{"formula": "film of hexagonal ScB₂(0001) on orthorhombic RuAs₂(001)", "xc": "r2SCAN+rVV10", "remark": "this method failed a lab check: work of separation", "work per unit area to separate the interface into two free surfaces [J m-2]": 3.87}
{"formula": "film of tetragonal CuAlS₂(110) on tetragonal InGaAs₂(100) [zincblende (110)]", "xc": "r2SCAN+rVV10", "work per unit area to separate the interface into two free surfaces [J m-2]": 0.46, "shortest interfacial contact distance [angstrom]": 2.34, "interfacial dipole [eV]": 0.39}
{"formula": "film of cubic SiGe(110) on orthorhombic RuAs₂(010)", "xc": "r2SCAN+rVV10", "work per unit area to separate the interface into two free surfaces [J m-2]": 2.27, "shortest interfacial contact distance [angstrom]": 2.41, "interfacial dipole [eV]": 0.09}
{"formula": "interface between Al(111) and TiN(001) (rock salt type)", "xc": "r2SCAN+rVV10", "remark": "this method failed its lab check", "reversible work per unit area to separate the interface into two free surfaces [J m-2]": 1.28, "effective work of adhesion min(W_sep, 2γ_metal) [J m-2]": 1.28, "θ_c [deg]": 76}